Q: What does r2SCAN+rVV10 give for FrTlO (C2/m, No. 12)?
A: The ⟨q$_{Bader}$⟩(Fr) is 0.77 e, the ⟨q$_{Bader}$⟩(Tl) is 0.47 e and the ⟨q$_{Bader}$⟩(O) is -1.25 e.

Task: estimate the r²SCAN result for KNiUS4 (P21/m).
Answer: absolute value of the spin moment μ$_S$ at the Ni site (SOC included) 0.92 μB and absolute value of the spin moment μ$_S$ at the U site (SOC included) 1.43 μB

Task: estimate the r²SCAN result for Y2Pd6Si (Fm-3m).
Answer: λ at the reflectance dip 690 nm and dip reflectivity R$_{dip}$ 44 %

Task: estimate the r2SCAN+U result for YMnAlO5 (Pbam).
Answer: highest spin moment in any atom-centred sphere 2.57 μB and energy of the lowest competing magnetic order relative to the lowest altermagnetic order -6.3 meV per magnetic atom

Task: estimate the r2SCAN+U+rVV10 result for Cs3CuBr5 (I422).
Answer: magnetic moment on the copper atom 0.52 μB

Task: estimate the r²SCAN result for SrIrZn2 (Cmcm).
Answer: volume-normalised absorption cross-section of a small spherical particle in water over 400–700 nm 18 μm²/μm³ and volume-normalised absorption cross-section of a small spherical particle in water over 700–1350 nm 6.8 μm²/μm³

Q: What does r²SCAN give for SrTiSi$_2$O$_7$ (C2, No. 5)?
A: The Ti quadrupolar coupling constant C$_Q$ (absolute value) is 30.9 MHz, the Ti NQR frequency ν$_{NQR}$ (highest line) is 6.61 MHz, the EFG tensor eigenvalue V$_{zz}$ for Si is -3.10 ×10²¹ V/m² and the EFG asymmetry (Si) is 0.69.

Q: What does r²SCAN give for LaPtGe$_2$ (Cmcm, No. 63)?
A: The ρλ product along the least favorable axis is 36.9 ×10⁻¹⁶ Ω m².

Task: estimate the r²SCAN result for AgZn$_4$Ga (C2/c, No. 15).
Answer: ⟨q$_{Bader}$⟩(Ag) -0.33 e, ⟨q$_{Bader}$⟩(Zn) 0.09 e and ⟨q$_{Bader}$⟩(Ga) -0.02 e

Task: estimate the r2SCAN+rVV10 result for Pb$_4$PoS$_3$ (Amm2, No. 38).
Answer: E$_f$ -0.53 eV/atom

Q: What does r²SCAN give for Sr$_2$CaPd$_4$Sb$_3$ (P-4m2, No. 115)?
A: The unscreened Drude plasma frequency ħω_p is 3.33 eV, the smallest principal value of unscreened ħω_p is 2.92 eV, the lowest bulk plasmon energy is 12.50 eV, the solar absorptance α$_s$ (opaque) is 52 %, the luminous transmittance of a 10 nm thick film is 47 % and the hyperbolic bandwidth is 0.00 eV.

Q: What does r2SCAN+rVV10 give for La$_4$NSe$_2$S (P2/m, No. 10)?
A: The reflectance at a wavelength of 450 nm is 17 %, the reflectance at a wavelength of 550 nm is 8 %, the reflectance at a wavelength of 633 nm is 33 % and the reflectance at a wavelength of 650 nm is 40 %.

Q: What does r²SCAN give for ZrGa$_2$Al$_3$ (C2/c, No. 15)?
A: The ρλ product along the least favorable axis is 23.4 ×10⁻¹⁶ Ω m².

Task: estimate the r²SCAN result for YPt$_7$Sn$_2$P$_2$ (I4/mmm, No. 139).
Answer: DOS at E$_F$ with SOC 0.29 per eV per atom

Task: estimate the r²SCAN result for Mn5Co4Ru (P4/mmm).
Answer: volume 11.9 Å3/atom

Task: estimate the r²SCAN result for Sr$_2$PdH$_4$ (Pnma, No. 62).
Answer: energy above the hull (EAH) 0.0 meV atom⁻¹, cohesive energy E$_c$ 3.07 eV/atom and mass density 4.68 g/cm3